r2SCAN on r2SCAN+rVV10 geometries predicts that a surface Hf atom (bonded to 6 O, and to N of the adsorbate; 1.0 Å below the adsorbate-free surface's top heavy atom) beside reacted HfCp(NMe2)3 (turned into C11H24HfN3 (with H from the slab, on Hf and O)) on hydroxylated m-HfO2(001) at a bridging OH coverage of 7.6 nm⁻² (surface coverage 0.95 nm⁻²) (remark: other products may be lower) has a Q_Bader of Hf (ground state) of 2.64 e and a Hf Bader charge (core-hole state, incl. hole charge) of 2.75 e.